According to r2SCAN+U+rVV10, ScCrCl6 (C2) has an exfoliation energy of 11.8 meV/Å², an exfoliation energy of 48 meV/atom, a layer ionisation energy of 8.03 eV, a layer electron affinity of 5.01 eV and a layer net moment of 3 μB per formula unit.
At the r2SCAN+rVV10 level, rhombohedral MoSeTe (#160) shows an exfoliation energy of 24.0 meV/Å², an exfoliation energy of 81 meV/atom, an exfoliation energy from a better stacking of 24.3 meV/Å², a layer step in vacuum level of 0.79 eV and a layer thickness between outermost nuclei of 3.45 Å.
At the r2SCAN+rVV10 level, monoclinic S4VZr (#12) shows an exfoliation energy of 20.7 meV/Å², an exfoliation energy of 73 meV/atom, an exfoliation energy from a better stacking of 21.2 meV/Å², a layer states at Fermi level of 0.25 per eV per atom and a layer band overlap of 0.31 eV.
At the r2SCAN+rVV10 level, trigonal dialuminum triselenide (#156) shows an exfoliation energy of 22.0 meV/Å², an exfoliation energy of 54 meV/atom, an exfoliation energy from a better stacking of 22.5 meV/Å² and a layer step in vacuum level of 1.94 eV.
According to r2SCAN+rVV10, rhombohedral At2HNp (#160) has an exfoliation energy of 16.8 meV/Å², an exfoliation energy of 63 meV/atom, a layer step in vacuum level of 0.27 eV and a layer thickness between outermost nuclei of 4.52 Å.
According to r2SCAN+rVV10, monoclinic PtS4Sn (#10) has an exfoliation energy of 19.0 meV/Å², an exfoliation energy of 71 meV/atom and an exfoliation energy from a better stacking of 20.0 meV/Å².
At the r2SCAN+rVV10 level, rhombohedral AgCuSr2 (#160) shows an exfoliation energy of 44.4 meV/Å², an exfoliation energy of 192 meV/atom, a layer states at Fermi level of 0.67 per eV per atom, a layer work function of 2.97 eV and a layer thickness between outermost nuclei of 3.94 Å.
At the r2SCAN+rVV10 level, trigonal AgLaP2Se6 (#163) shows an exfoliation energy of 14.7 meV/Å², an exfoliation energy of 58 meV/atom, an exfoliation energy from a better stacking of 15.6 meV/Å² and a layer ionisation energy of 6.01 eV.
At the r2SCAN+rVV10 level, trigonal hafnium molybdate (#163) shows an exfoliation energy of 31.7 meV/Å², an exfoliation energy of 84 meV/atom, a layer ionisation energy of 9.29 eV and a layer electron affinity of 5.19 eV.
At the r2SCAN+rVV10 level, monoclinic AgBa3Cu (#12) shows an exfoliation energy of 40.9 meV/Å², an exfoliation energy of 222 meV/atom, a layer states at Fermi level of 0.95 per eV per atom, a layer work function of 2.58 eV and a layer thickness between outermost nuclei of 4.23 Å.
At the r2SCAN+rVV10 level, trigonal AgNb2S4 (#156) shows an exfoliation energy of 24.9 meV/Å², an exfoliation energy of 35 meV/atom, an exfoliation energy from a better stacking of 27.2 meV/Å², a layer states at Fermi level of 0.36 per eV per atom and a layer work function of 5.97 eV.
According to r2SCAN+rVV10, monoclinic chromium tritelluride (#14) has an exfoliation energy of 19.9 meV/Å², an exfoliation energy of 83 meV/atom and a layer ionisation energy of 5.46 eV.
At the r2SCAN+rVV10 level, monoclinic Al2H4O9Si2 (#9) shows an exfoliation energy of 32.4 meV/Å², an exfoliation energy of 44 meV/atom, an exfoliation energy without relaxing the layer of 64.3 meV/Å² and a layer step in vacuum level of 1.90 eV.
According to r2SCAN+U+rVV10, monoclinic chromic iodide (#12) has an exfoliation energy of 13.8 meV/Å², an exfoliation energy of 71 meV/atom, a layer ionisation energy of 6.12 eV and a layer electron affinity of 4.74 eV.
At the r2SCAN+rVV10 level, rhombohedral InPdSr2 (#160) shows an exfoliation energy of 34.6 meV/Å², an exfoliation energy of 162 meV/atom, a layer states at Fermi level of 0.79 per eV per atom, a layer work function of 2.74 eV and a layer net moment of 0.27 μB per formula unit.
At the r2SCAN+rVV10 level, rhombohedral Ca2GaNi (#160) shows an exfoliation energy of 47.5 meV/Å², an exfoliation energy of 175 meV/atom, a layer states at Fermi level of 1.01 per eV per atom, a layer work function of 2.90 eV and a layer thickness between outermost nuclei of 3.58 Å.
At the r2SCAN+rVV10 level, rhombohedral Te8Ti3V (#166) shows an exfoliation energy of 20.0 meV/Å², an exfoliation energy of 81 meV/atom, an exfoliation energy from a better stacking of 22.6 meV/Å², a layer states at Fermi level of 0.55 per eV per atom and a layer work function of 5.11 eV.
At the r2SCAN+rVV10 level, rhombohedral ordered Sr0.75Ca0.25I2 (#166) shows an exfoliation energy of 9.3 meV/Å², an exfoliation energy of 59 meV/atom, a layer ionisation energy of 7.16 eV and a layer electron affinity of 2.66 eV.
At the r2SCAN+rVV10 level, rhombohedral SbSe3Si (#148) shows an exfoliation energy of 16.4 meV/Å², an exfoliation energy of 64 meV/atom and a layer ionisation energy of 5.58 eV.
At the r2SCAN+rVV10 level, monoclinic PtSe6Ta2 (#12) shows an exfoliation energy of 23.6 meV/Å², an exfoliation energy of 87 meV/atom, a layer states at Fermi level of 0.28 per eV per atom, a layer band overlap of 0.66 eV and a layer work function of 5.29 eV.
At the r2SCAN+rVV10 level, monoclinic antimony oxysulfide (#12) shows an exfoliation energy of 24.4 meV/Å², an exfoliation energy of 100 meV/atom and a layer ionisation energy of 5.59 eV.
At the r2SCAN+rVV10 level, orthorhombic BrScTe (#59) shows an exfoliation energy of 14.3 meV/Å², an exfoliation energy of 55 meV/atom and a layer ionisation energy of 5.37 eV.
At the r2SCAN+rVV10 level, rhombohedral AuCa2Si (#160) shows an exfoliation energy of 53.9 meV/Å², an exfoliation energy of 212 meV/atom, a layer states at Fermi level of 0.67 per eV per atom, a layer work function of 2.98 eV and a layer net moment of 0.55 μB per formula unit.
At the r2SCAN+rVV10 level, monoclinic S8Ta5 (#12) shows an exfoliation energy of 27.0 meV/Å², an exfoliation energy of 39 meV/atom, a layer states at Fermi level of 0.21 per eV per atom, a layer work function of 5.96 eV and a layer thickness between outermost nuclei of 9.55 Å.